* an adlayer of atomic O on Si-terminated TiSi(210) (axes b < c < a), 0.97 nm² cell: optB88-vdW//rev-vdW-DF2 (remark: not checked against measurements; the surface itself rearranges) average formation energy per adsorbate at a coverage of 10.3 nm⁻², relative to gas-phase O2 -3.95 eV, average formation energy per adsorbate at a coverage of 12.3 nm⁻², relative to gas-phase O2 -3.90 eV, average formation energy per adsorbate at a coverage of 14.4 nm⁻², relative to gas-phase O2 -3.88 eV
* adsorbate layer of CH on Si-terminated C54-type TiSi2(111), A = 1.36 nm²: rev-vdW-DF2 (remark: not checked against measurements) adlayer formation energy per adsorbate at 0.7/nm², with gaseous CH4 and H2 as reference states 1.10 eV, adlayer formation energy per adsorbate at 2.2/nm², with gaseous CH4 and H2 as reference states 1.03 eV, adlayer formation energy per adsorbate at 4.4/nm², with gaseous CH4 and H2 as reference states 1.00 eV
* an adlayer of SiCl on Si-terminated IrSi(011) (axes b < a < c), 1.57 nm² cell: RPBE//rev-vdW-DF2 (remark: not checked against measurements) average formation energy per adsorbate at a coverage of 7.6 nm⁻², relative to gas-phase SiH4, HCl and H2 -1.05 eV, average formation energy per adsorbate at a coverage of 10.2 nm⁻², relative to gas-phase SiH4, HCl and H2 -0.72 eV
* an adlayer of atomic H on Ru/Si-terminated CsCl-type RuSi(110), 0.97 nm² cell: RPBE//rev-vdW-DF2 (remark: not checked against measurements) average formation energy per adsorbate at a coverage of 14.4 nm⁻², relative to gas-phase H2 -0.03 eV, average formation energy per adsorbate at a coverage of 16.5 nm⁻², relative to gas-phase H2 -0.02 eV
* adsorbed layer of fluorine atoms on the mixed Mo–N termination of beta-Mo2N(001), A = 1.08 nm²: optB88-vdW//rev-vdW-DF2 (remark: not checked against measurements; lies above a mixture of thinner and denser layers in rev-vdW-DF2) average formation energy per adsorbate at a coverage of 7.4 nm⁻², relative to gas-phase F2 -4.03 eV
* atomic N adsorbed on Ni-terminated δ-Ni2Si(100) (axes b < a < c), A = 1.05 nm²: optB88-vdW//rev-vdW-DF2 (remark: not checked against measurements; the surface itself rearranges; at best metastable in rev-vdW-DF2; may be far too high, as forms that rebuild the surface were set aside) average formation energy per adsorbate at a coverage of 11.5 nm⁻², relative to gas-phase N2 0.68 eV
* Al-terminated RuAl(100) with an adlayer of OH, A = 1.07 nm²: RPBE//rev-vdW-DF2 (remark: not checked against measurements; the surface itself rearranges) adlayer formation energy per adsorbate at 9.3/nm², with gaseous H2O and H2 as reference states -1.04 eV, adlayer formation energy per adsorbate at 11.2/nm², with gaseous H2O and H2 as reference states -0.99 eV, adlayer formation energy per adsorbate at 13.0/nm², with gaseous H2O and H2 as reference states -0.82 eV, adlayer formation energy per adsorbate at 19.5/nm², with gaseous H2O and H2 as reference states -0.31 eV
* NH-covered Rh(211), A = 1.07 nm²: RPBE//rev-vdW-DF2 adlayer formation energy per adsorbate at 13.1/nm², with gaseous NH3 and H2 as reference states 1.04 eV, adlayer formation energy per adsorbate at 15.0/nm², with gaseous NH3 and H2 as reference states 1.13 eV, adlayer formation energy per adsorbate at 16.9/nm², with gaseous NH3 and H2 as reference states 1.27 eV
* an adlayer of atomic C on Al-terminated θ-CuAl2(001), 1.46 nm² cell: optB88-vdW//rev-vdW-DF2 (remark: not checked against measurements; the surface itself rearranges; at best metastable in rev-vdW-DF2) adlayer formation energy per adsorbate at 12.3/nm², with gaseous CH4 and H2 as reference states 2.12 eV
* (CH3)3CN-covered Mo(110), A = 1.75 nm²: optB88-vdW//rev-vdW-DF2 (remark: not checked against measurements) average formation energy per adsorbate at a coverage of 4.0 nm⁻², relative to gas-phase CH4, NH3 and H2 1.18 eV
* an adlayer of acac on Si-terminated PtSi(011) (axes b < a < c), 1.58 nm² cell, acac: acetylacetonate: rev-vdW-DF2 (remark: not checked against measurements) average formation energy per adsorbate at a coverage of 0.6 nm⁻², relative to gas-phase CH4, H2O and H2 3.37 eV, average formation energy per adsorbate at a coverage of 1.3 nm⁻², relative to gas-phase CH4, H2O and H2 3.39 eV, average formation energy per adsorbate at a coverage of 1.9 nm⁻², relative to gas-phase CH4, H2O and H2 3.42 eV, average formation energy per adsorbate at a coverage of 3.8 nm⁻², relative to gas-phase CH4, H2O and H2 3.87 eV, average formation energy per adsorbate at a coverage of 4.4 nm⁻², relative to gas-phase CH4, H2O and H2 4.12 eV
* adlayer of Cp on Pt(111), A = 1.69 nm²: r2SCAN+rVV10//rev-vdW-DF2 (remark: not checked against measurements; a forced packing, past saturation) adlayer formation energy per adsorbate at 4.7/nm², with gaseous CH4 and H2 as reference states 6.11 eV
* atomic molybdenum adsorbed as a layer on Si-terminated tetragonal MoSi2(112), A = 1.24 nm²: optB88-vdW//rev-vdW-DF2 (remark: not checked against measurements; at best metastable in rev-vdW-DF2; lies above a mixture of thinner and denser layers in rev-vdW-DF2; may be far too high, as forms that rebuild the surface were set aside) average formation energy per adsorbate at a coverage of 11.3 nm⁻², relative to bulk Mo 0.65 eV
* an adlayer of SiH3 on Si-terminated NbSi2(10-12), 1.53 nm² cell: r2SCAN+rVV10//rev-vdW-DF2 (remark: not checked against measurements; at best metastable in rev-vdW-DF2; lies above a mixture of thinner and denser layers in rev-vdW-DF2) adlayer formation energy per adsorbate at 9.1/nm², with gaseous SiH4 and H2 as reference states -0.20 eV
* Si-terminated NiSi2(111) with an adlayer of CH2CHCH2, A = 1.15 nm²: r2SCAN+rVV10//rev-vdW-DF2 (remark: not checked against measurements; the surface itself rearranges; a forced packing, past saturation) adlayer formation energy per adsorbate at 8.7/nm², with gaseous CH4 and H2 as reference states 3.56 eV, adlayer formation energy per adsorbate at 9.5/nm², with gaseous CH4 and H2 as reference states 4.04 eV
* F-adatom-covered ε-TaN(10-11) (N-terminated), A = 1.12 nm²: r2SCAN+rVV10//rev-vdW-DF2 (remark: not checked against measurements; the surface itself rearranges; at best metastable in rev-vdW-DF2; lies above a mixture of thinner and denser layers in rev-vdW-DF2) average formation energy per adsorbate at a coverage of 16.1 nm⁻², relative to gas-phase F2 -4.23 eV
* Al/Ir-terminated IrAl(110) with an adlayer of O atoms, A = 1.02 nm²: optB88-vdW//rev-vdW-DF2 (remark: not checked against measurements) average formation energy per adsorbate at a coverage of 1.0 nm⁻², relative to gas-phase O2 -2.91 eV, average formation energy per adsorbate at a coverage of 3.9 nm⁻², relative to gas-phase O2 -3.17 eV, average formation energy per adsorbate at a coverage of 5.9 nm⁻², relative to gas-phase O2 -3.13 eV, average formation energy per adsorbate at a coverage of 7.8 nm⁻², relative to gas-phase O2 -3.12 eV
* an adlayer of Al(CH3) on Ru(0001), 1.02 nm² cell: optB88-vdW//rev-vdW-DF2 (remark: not checked against measurements; lies above a mixture of thinner and denser layers in rev-vdW-DF2) average formation energy per adsorbate with respect to solid Al, CH4 gas and H2 gas, 2.9 adsorbates/nm² -1.25 eV, average formation energy per adsorbate with respect to solid Al, CH4 gas and H2 gas, 3.9 adsorbates/nm² -1.31 eV
* CN adlayer on the Al-terminated γ-TiAl(110) surface, A = 1.37 nm²: RPBE//rev-vdW-DF2 (remark: not checked against measurements; the surface itself rearranges; lies above a mixture of thinner and denser layers in rev-vdW-DF2) average formation energy per adsorbate at a coverage of 5.8 nm⁻², relative to gas-phase CH4, NH3 and H2 2.21 eV, average formation energy per adsorbate at a coverage of 7.3 nm⁻², relative to gas-phase CH4, NH3 and H2 2.25 eV
* atomic oxygen adsorbed as a layer on Ir(211), A = 1.09 nm²: rev-vdW-DF2 (remark: the surface itself rearranges; a forced packing, past saturation) average formation energy per adsorbate at a coverage of 20.1 nm⁻², relative to gas-phase O2 -1.07 eV
* Si-terminated TaSi2(10-12) with an adlayer of CH3O, A = 1.53 nm²: rev-vdW-DF2 (remark: not checked against measurements; the surface itself rearranges; lies above a mixture of thinner and denser layers in rev-vdW-DF2) average formation energy per adsorbate at a coverage of 7.9 nm⁻², relative to gas-phase CH4, H2O and H2 0.18 eV
* CHC adlayer on the Al/Co-terminated CoAl(110) surface, A = 0.91 nm²: rev-vdW-DF2 (remark: not checked against measurements) adlayer formation energy per adsorbate at 1.1/nm², with gaseous CH4 and H2 as reference states 2.43 eV, adlayer formation energy per adsorbate at 4.4/nm², with gaseous CH4 and H2 as reference states 2.29 eV, adlayer formation energy per adsorbate at 5.5/nm², with gaseous CH4 and H2 as reference states 2.52 eV, adlayer formation energy per adsorbate at 6.6/nm², with gaseous CH4 and H2 as reference states 2.69 eV, adlayer formation energy per adsorbate at 7.7/nm², with gaseous CH4 and H2 as reference states 2.98 eV, adlayer formation energy per adsorbate at 8.8/nm², with gaseous CH4 and H2 as reference states 3.25 eV
* Hf/N-terminated HfN(100) with an adlayer of H atoms, A = 1.03 nm²: optB88-vdW//rev-vdW-DF2 (remark: not checked against measurements; the program warned about an electronic state) average formation energy per adsorbate at a coverage of 1.0 nm⁻², relative to gas-phase H2 -0.45 eV, average formation energy per adsorbate at a coverage of 3.9 nm⁻², relative to gas-phase H2 -0.36 eV, average formation energy per adsorbate at a coverage of 9.7 nm⁻², relative to gas-phase H2 -0.31 eV, average formation energy per adsorbate at a coverage of 11.7 nm⁻², relative to gas-phase H2 -0.31 eV, average formation energy per adsorbate at a coverage of 13.6 nm⁻², relative to gas-phase H2 -0.31 eV, average formation energy per adsorbate at a coverage of 15.6 nm⁻², relative to gas-phase H2 -0.31 eV
* an adlayer of N(CH3)2 on Al-terminated Al3Ti(110), 1.4 nm² cell: r2SCAN+rVV10//rev-vdW-DF2 (remark: not checked against measurements) average formation energy per adsorbate at a coverage of 0.7 nm⁻², relative to gas-phase CH4, NH3 and H2 0.95 eV, average formation energy per adsorbate at a coverage of 1.4 nm⁻², relative to gas-phase CH4, NH3 and H2 0.95 eV, average formation energy per adsorbate at a coverage of 2.1 nm⁻², relative to gas-phase CH4, NH3 and H2 0.98 eV, average formation energy per adsorbate at a coverage of 2.9 nm⁻², relative to gas-phase CH4, NH3 and H2 1.04 eV, average formation energy per adsorbate at a coverage of 3.6 nm⁻², relative to gas-phase CH4, NH3 and H2 1.10 eV, average formation energy per adsorbate at a coverage of 4.3 nm⁻², relative to gas-phase CH4, NH3 and H2 1.16 eV